First-principles data

At the r2SCAN level, Au2GeBi (space group No. 59) shows a (ρλ)_max (worst transport axis) of 14.8 ×10⁻¹⁶ Ω m².
According to r2SCAN, Rh5Co4 (space group No. 139) has a net magnetic moment μ of 1.37 Bohr magnetons per atom.
At the r2SCAN level, Ga6Pt7Sc4 (space group No. 229) shows a small-sphere absorption in water over the 400–700 nm range of 13 μm²/μm³ and a small-sphere absorption in water over the 700–1350 nm range of 3.5 μm²/μm³.
At the r2SCAN+rVV10 level, GdHCl2 (space group No. 194) shows a distance between the nearest gadolinium and hydrogen atoms of 2.18 Å and a distance between the nearest gadolinium and chlorine atoms of 2.80 Å.
At the GW (G₀W₀@r2SCAN) level, 2H-MnBaO3 (space group No. 194) shows a theoretical minimum direct band gap of 4.15 eV, a theoretical band-gap energy (incl. SOC) of 3.93 eV, a VBM quasiparticle weight Z of 0.72 and a quasi-particle pole strength at the conduction band bottom of 0.72.
At the r2SCAN level, ReNaRb2O4 (space group No. 82) shows a 4p-projected electron count per Rb site in the occupied bands of 6.0, a Rb 4p-band center vs. VBM (occupied states) of -11.31 eV, a 5d-projected electron count per Re site in the occupied bands of 4.4, a Re 5d-band center vs. VBM (occupied states) of -4.68 eV, a 2p-projected electron count per O site in the occupied bands of 5.0 and an O 2p-band center vs. VBM (occupied states) of -3.92 eV.
At the r2SCAN+rVV10 level, AuCuK4Sb2 (space group No. 12) shows a me* (2° from [001]) of 0.20 m₀, an electron effective mass along b of 0.75 m₀ and an electron effective mass m* along a direction tilted 2° from the reciprocal axis a* of 0.88 m₀.
At the r2SCAN level, ZrNi12B6 (space group R-3m) shows a distance between the nearest nickel and boron atoms of 2.01 Å and a distance between the nearest zirconium and nickel atoms of 2.97 Å.
According to r2SCAN, SrPd5Si3 (space group Cmcm) has a mean atomic volume of 17.3 Å3/atom.
According to r2SCAN, PtHf2 (space group No. 139) has an unscreened Drude plasma energy of 5.32 eV, an unscreened plasma energy (minimum over polarisation directions) of 5.25 eV, a lowest plasmon frequency of 15.88 eV, an opaque-surface solar absorptance α_sol of 41 %, a visible light transmittance of a 10 nm film of 21 % and a hyperbolic bandwidth of 0.00 eV.
At the r2SCAN level, GaNi4Ca (space group No. 65) shows a shortest Ni–Ni distance of 2.42 Å, a distance between the nearest nickel and gallium atoms of 2.46 Å and a distance between the nearest calcium and nickel atoms of 2.80 Å.
According to r2SCAN+rVV10, Y5PTe4 (space group No. 139) has a stiffness coefficient c11 of 121 GPa, a stiffness coefficient c12 of 61.5 GPa, a stiffness coefficient c13 of 36.3 GPa, a stiffness coefficient c33 of 104 GPa, a stiffness coefficient c44 of 26.9 GPa and a stiffness coefficient c66 of 81.8 GPa.
According to r2SCAN, Ca2Rh3Bi (space group R-3m) has an imaginary part of the interband dielectric function at 3 eV of 8.3 and an imaginary part of the interband dielectric function at 5 eV of 6.8.
According to r2SCAN+U, Fr3Co2F7 (space group I4/mmm) has a mean atomic volume of 18.2 Å3/atom.
According to r2SCAN, CuV3O8 (space group Cm) has a (ρλ)_max (worst transport axis) of 413 ×10⁻¹⁶ Ω m² and a current spin polarization of 100 %.
At the r2SCAN+rVV10 level, C18H16Cl4N2O2 (space group No. 2) shows an electric field gradient Vzz at O of 13.4 ×10²¹ V/m², an EFG asymmetry parameter η at the O site of 0.35, an O NQCC (absolute value) of 8.32 MHz, a highest-frequency O NQR line of 2.44 MHz, an electric field gradient Vzz at N of -8.18 ×10²¹ V/m² and an EFG asymmetry parameter η at the N site of 0.56.
According to r2SCAN, V2MgK2O7 (space group No. 136) has an electric field gradient Vzz at Mg of 0.82 ×10²¹ V/m², an EFG asymmetry parameter η at the Mg site of 0.00, a Mg NQCC (absolute value) of 3.93 MHz, a highest-frequency Mg NQR line of 1.18 MHz, an electric field gradient Vzz at V of 3.50 ×10²¹ V/m² and an EFG asymmetry parameter η at the V site of 0.41.
According to r2SCAN, Ce5ThN6 (space group C2/m) has a mean atomic volume of 16.7 Å3/atom.
According to r2SCAN, CrW3B4 (space group No. 38) has a shortest B–B distance of 1.79 Å, a distance between the nearest chromium and boron atoms of 2.25 Å and a distance between the nearest tungsten and boron atoms of 2.29 Å.
At the r2SCAN level, Pd6HfCa (space group No. 123) shows an imaginary part of the interband dielectric function at 0.5 eV of 35, an imaginary part of the interband dielectric function at 0.75 eV of 13, an imaginary part of the interband dielectric function at 1 eV of 17, an imaginary part of the interband dielectric function at 1.25 eV of 9.0, an imaginary part of the interband dielectric function at 1.5 eV of 8.8 and an imaginary part of the interband dielectric function at 2 eV of 24.
At the r2SCAN+rVV10 level, C12H14BiBr5N2 (space group No. 4) shows a formation energy relative to the convex hull of 163 meV atom⁻¹, a cohesive energy per atom of 4.46 eV atom⁻¹, a calculated density of 2.80 g/cm3 and a ΔHf (incl. SOC) of -0.190 eV atom⁻¹.
According to r2SCAN, CrSn3(PO4)6 (space group R3) has a formation energy relative to the convex hull of 68 meV atom⁻¹, a cohesive energy per atom of 5.10 eV atom⁻¹, a calculated density of 3.58 g/cm3 and a ΔHf (incl. SOC) of -2.102 eV atom⁻¹.
At the r2SCAN level, Rh5NiFe4 (space group No. 123) shows a mean atomic volume of 13.2 Å3/atom.
At the r2SCAN+U level, CeCm3(PO4)4 (space group Cm) shows a mean atomic volume of 13.1 Å3/atom.